DFT results

r²SCAN gives CaZnO2 in Pnma a modulus of rigidity of 63.6 GPa, an elastic modulus (E) of 160 GPa, a lateral contraction ratio ν of 0.26, a volumetric mass density of 4.80 g/cm^3, a bulk modulus of 107 GPa and a universal anisotropy of 0.54. r²SCAN gives Pt<sub>6</sub>PdSc in P4/mmm a modulus of rigidity of 83.5 GPa, an elastic modulus (E) of 224 GPa, a lateral contraction ratio ν of 0.34, a volumetric mass density of 17.7 g/cm^3, a bulk modulus of 232 GPa and a universal anisotropy of 0.34.